First-principles data

Formula & System & Functional & Remark & Result \\
\hline
GaN(0001):H & reaction H* + H* → H2(g) (recombinative desorption) at two neighbouring top atoms (Sc-H and Ga-H), H on three top atoms in four, 1.05 nm² cell & transition-state theory on RPBE//r2SCAN+rVV10 & r2SCAN+rVV10 missed its lab check on barriers & log10 of the rate constant of crossing the barrier in s⁻¹ (700 °C) 8.6; log10 of the rate constant of crossing the barrier in s⁻¹ (900 °C) 9.4; log10 of the rate constant of crossing the barrier in s⁻¹ (1100 °C) 9.9 \\
OH-terminated amorphous SiO$_{2}$ (4.1 OH/nm²) & reaction O-H* + O-Ru(C5H5)* → (O)2Ru* + CpH (later ligand exchange; following O-H* + RuCp2 → O-Ru(C5H5)* + CpH; the grafted Ru is bonded to one O and one OH of the surface), 1.45 nm² cell & transition-state theory on rev-vdW-DF2//r2SCAN+rVV10 & r2SCAN+rVV10 missed its lab check on barriers; a spin crossing wasn't calculated; may be largely strain; one patch of a glass that a learned potential made; the products lie above the transition state & log10 of the rate constant of crossing the barrier in s⁻¹ (100 °C) 1.2; log10 of the rate constant of crossing the barrier in s⁻¹ (200 °C) 3.7; log10 of the rate constant of crossing the barrier in s⁻¹ (300 °C) 5.3; log10 of the rate constant of crossing the barrier in s⁻¹ (400 °C) 6.4 \\
OH-terminated amorphous InGaZnO$_{4}$ (6.9 OH/nm²) & reaction O-H* + Si(OEt)4 → O-Si(OEt)3* + EtOH (first ligand exchange), 1.16 nm² cell & transition-state theory on ωB97M-V//r2SCAN+rVV10 & r2SCAN+rVV10 missed its lab check on barriers; a more strongly bound state lies off this path; one patch of a glass that a learned potential made & log10 of the rate constant of crossing the barrier in s⁻¹ (from the adsorbed state, 100 °C) 3.1; log10 of the rate constant of crossing the barrier in s⁻¹ (from the adsorbed state, 200 °C) 4.9; log10 of the rate constant of crossing the barrier in s⁻¹ (from the adsorbed state, 300 °C) 6.2; log10 of the rate constant of crossing the barrier in s⁻¹ (from the adsorbed state, 400 °C) 7.0 \\
Mo(110) with 5.4 Cl per nm² on its terrace & etch step *MoCl4 + *Cl → MoCl5(g) (the Mo is an adatom, and takes Cl from the terrace), 1.12 nm² cell & transition-state theory on r2SCAN+rVV10 & not checked against measurements; the products lie above the transition state & log10 of the rate constant of crossing the barrier in s⁻¹ (25 °C) -1.4; log10 of the rate constant of crossing the barrier in s⁻¹ (250 °C) 4.7; log10 of the rate constant of crossing the barrier in s⁻¹ (600 °C) 8.0 \\
2×1-reconstructed Si(001), otherwise H-terminated & reaction GeCl4(g) → GeCl3* + Cl* (dissociative adsorption; GeCl3 goes to the Si atom and Cl to the Ge atom) at neighbouring atoms of two dimers in one row (bare Si and bare Ge), 2.36 nm² cell & transition-state theory on rev-vdW-DF2//r2SCAN+rVV10 & r2SCAN+rVV10 missed its lab check on barriers; a lower path may exist & log10 of the rate constant of crossing the barrier in s⁻¹ (from the adsorbed state, 800 °C) 12.0; log10 of the rate constant of crossing the barrier in s⁻¹ (from the adsorbed state, 1000 °C) 12.1 \\
fully strained Ge$_{0.875}$Sn$_{0.125}$(001)-(2×1) on the Ge lattice, H-covered, in-plane strain −1.9% & reaction H* + H* → H2(g) (recombinative desorption) at the two atoms of one dimer (Ge-H and Ge-H), 2.56 nm² cell & transition-state theory on rev-vdW-DF2//r2SCAN+rVV10 & r2SCAN+rVV10 missed its lab check on barriers; one random arrangement of the alloy & log10 of the rate constant of crossing the barrier in s⁻¹ (300 °C) -1.3; log10 of the rate constant of crossing the barrier in s⁻¹ (400 °C) 0.9; log10 of the rate constant of crossing the barrier in s⁻¹ (500 °C) 2.6 \\
fluorinated α-Al2O3(0001), with 10.2 F per nm² & ligand transfer F* + Hacac → acac* + HF, which hands acac to a top Al atom (originally bonded to 2 O and 2 F), 1.37 nm² cell & transition-state theory on rev-vdW-DF2//r2SCAN+rVV10 & r2SCAN+rVV10 missed its lab check on barriers; the starting site has a lower form & log10 of the rate constant of crossing the barrier in s⁻¹ (from the adsorbed state, 150 °C) 5.2; log10 of the rate constant of crossing the barrier in s⁻¹ (from the adsorbed state, 250 °C) 6.6; log10 of the rate constant of crossing the barrier in s⁻¹ (from the adsorbed state, 350 °C) 7.5 \\
clean Ge(001)-(2×1) apart from the reaction site & reaction SiH2Cl* → SiH2* + Cl* (decomposition of an adsorbed fragment; the group's Cl moves to a surface Ge atom that is three or more bonds from its site, and its Si atom bonds to a surface Ge atom that is two bonds from its site) at the two atoms of one dimer (Ge-SiH2Cl and Sn-Cl), 2.56 nm² cell & transition-state theory on r2SCAN+rVV10 & this method missed its lab check on barriers; a higher saddle may lie on the way; a lower path may exist; a state with two lone dangling bonds may have a lower, spin-polarized form; other bonds change too & log10 of the rate constant of crossing the barrier in s⁻¹ (300 °C) 1.7; log10 of the rate constant of crossing the barrier in s⁻¹ (400 °C) 3.2; log10 of the rate constant of crossing the barrier in s⁻¹ (500 °C) 4.4 \\
5-coordinated surface site of ScF$_{3}$ (100) & ligand transfer F* + AlCl(CH3)2 → CH3* + AlFCl(CH3), which hands CH3 to a top Sc atom (originally bonded to 5 F), 1.62 nm² cell & transition-state theory on RPBE//r2SCAN+rVV10 & r2SCAN+rVV10 missed its lab check on barriers; a higher saddle may lie on the way; a lower path may exist; the barrier may be largely the molecule's release from another site; the products lie above the transition state & log10 of the rate constant of crossing the barrier in s⁻¹ (from the adsorbed state, 150 °C) -0.2; log10 of the rate constant of crossing the barrier in s⁻¹ (from the adsorbed state, 250 °C) 2.0; log10 of the rate constant of crossing the barrier in s⁻¹ (from the adsorbed state, 350 °C) 3.5 \\
hydroxylated bixbyite In$_{2}$O$_{3}$(111) surface with a bridging OH density of 3.4 nm⁻² & reaction O-H* + MoO2Cl2 → O-MoO2Cl* + HCl (first ligand exchange), 1.78 nm² cell & transition-state theory on ωB97M-V//r2SCAN+rVV10 & r2SCAN+rVV10 missed its lab check on barriers; a more strongly bound state lies off this path; the products lie above the transition state & log10 of the rate constant of crossing the barrier in s⁻¹ (from the adsorbed state, 100 °C) 4.1; log10 of the rate constant of crossing the barrier in s⁻¹ (from the adsorbed state, 200 °C) 6.0; log10 of the rate constant of crossing the barrier in s⁻¹ (from the adsorbed state, 300 °C) 7.2; log10 of the rate constant of crossing the barrier in s⁻¹ (from the adsorbed state, 400 °C) 8.1 \\
otherwise clean mixed-dimer GaP(001)-(2×4) surface & reaction CH3* + H* → CH4(g) (recombinative desorption) at the two atoms of one dimer (Ga-CH3 and P-H), 2.36 nm² cell & transition-state theory on r2SCAN+rVV10 & this method missed its lab check on barriers; a higher saddle may lie on the way; the surface rearranged as it relaxed & log10 of the rate constant of crossing the barrier in s⁻¹ (400 °C) 1.5; log10 of the rate constant of crossing the barrier in s⁻¹ (550 °C) 3.6; log10 of the rate constant of crossing the barrier in s⁻¹ (700 °C) 5.1 \\
hydroxylated monoclinic HfO2(-111), with 2.3 terminal OH and 2.3 bridging OH per nm² & reaction O-H* + AlMe2Cl → O-AlMeCl* + CH4 (first ligand exchange), 1.31 nm² cell & transition-state theory on rev-vdW-DF2//r2SCAN+rVV10 & r2SCAN+rVV10 missed its lab check on barriers & log10 of the rate constant of crossing the barrier in s⁻¹ (from the adsorbed state, 100 °C) 6.3; log10 of the rate constant of crossing the barrier in s⁻¹ (from the adsorbed state, 200 °C) 7.8; log10 of the rate constant of crossing the barrier in s⁻¹ (from the adsorbed state, 300 °C) 8.7; log10 of the rate constant of crossing the barrier in s⁻¹ (from the adsorbed state, 400 °C) 9.4 \\